Computed values

crystal	system	method	remark	quadrupole coupling C_Q of ⁶⁷Zn [MHz]
amorphous InGaZnO4 quenched at 3 K/ps	Zn atom (bonded to 4 O; to 5 O without the defect; 2.51 Å from the defect) at an O vacancy (charge +2; the missing O was bonded to 2 In, 1 Ga and 1 Zn; nearest metals In at 2.4 Å, In at 2.5 Å, Zn at 2.5 Å, Ga at 2.9 Å and Ga at 3.4 Å)	HSE06 on r2SCAN geometries	such values missed their lab check; a learned potential made the glass	31.2